Computed values

tetragonal (P4mm) PbZr0.5Ti0.5O3(001) sandwiched between short-circuited Ni(001) electrodes, 16 cation planes thick, ending in (Zr,Ti)O2 below and PbO above, ordered alloy, fcc Ni strained to fit the film, single domain, polarized away from the top interface, planes counted from the interface that the polarization points away from by r2SCAN+rVV10 (remark: not checked against measurements; an interface reacted) -> layer-averaged cation Bader charge (cation layer 7) 1.40 e, layer-averaged cation Bader charge (cation layer 8) 2.46 e, layer-averaged cation Bader charge (cation layer 9) 1.40 e, layer-averaged cation Bader charge (cation layer 10) 2.46 e, layer-averaged cation Bader charge (cation layer 11) 1.40 e, layer-averaged cation Bader charge (cation layer 12) 2.46 e
PbZr0.5Ti0.5O3(001) thin-film capacitor (polar tetragonal P4mm phase) with Rh-terminated RhAl(001) electrodes at zero bias (short circuit), 17 cation planes thick, ending in PbO, ordered alloy, CsCl-type RhAl strained to fit the film, abrupt single-domain model, planes counted from the interface that the polarization points away from by r2SCAN+rVV10 (remark: not checked against measurements; the electrode is strained by up to 5.2%) -> layer-averaged cation Bader charge (cation layer 7) 1.40 e, layer-averaged cation Bader charge (cation layer 8) 2.46 e, layer-averaged cation Bader charge (cation layer 9) 1.40 e, layer-averaged cation Bader charge (cation layer 10) 2.46 e, layer-averaged cation Bader charge (cation layer 11) 1.40 e, layer-averaged cation Bader charge (cation layer 12) 2.46 e